Formula & Space group & System & Theory & Remark & Result \\
\hline
lattice diffusion of N in Ir & - & - & r2SCAN+rVV10 & the same calculation in r2SCAN missed its lab check & hopping barrier of interstitial N 2.28 eV \\
hexagonal Re & P6$_3$/mmc & C bound to a monovacancy & PBEsol on rescaled r2SCAN geometries & not checked against measurements & common logarithm of the vacancy content per matrix atom that puts half of the C in C–vacancy complexes at 100 °C -8.7; common logarithm of the vacancy content per matrix atom that puts half of the C in C–vacancy complexes at 400 °C -5.3; common logarithm of the vacancy content per matrix atom that puts half of the C in C–vacancy complexes at 800 °C -3.7 \\
non-crystalline In–Ga–Zn oxide with [In]:[Ga]:[Zn] = 1:2:1 & - & O atom (bonded to 2 In, 1 Ga and 1 Zn; to 2 In and 2 Ga without the defect; 3.01 Å from the defect) at an O vacancy holding two H (charge +2; as one H on metal and a hydroxyl; the missing O was bonded to 1 In, 1 Ga and 1 Zn; nearest metals Zn at 1.9 Å, Ga at 2.1 Å, In at 2.9 Å, Ga at 3.3 Å and Ga at 3.3 Å) & HSE06 on r2SCAN geometries & such values missed their lab check; a learned potential made the glass & ¹⁷O QCC (C_Q) 3.42 MHz \\
α-cristobalite SiO$_2$(101) surface with 4.9 single silanol groups per nm² & - & gain peak (mostly the O-H stretch of OH bonded to Si) in the infrared difference spectrum (after less before, reacting groups only, field normal to the surface, 20 cm-1 line width) of the step O-HfI3* + H → O-HfI2* + HI (earlier: HfI4 binds at O-H and loses I as HI), A$_{cell}$ = 1.6 nm² & r2SCAN+rVV10 & not checked against measurements; the product may have lower forms & IR band strength gained per cell, quoted for a single line with the same peak height 42 km/mol \\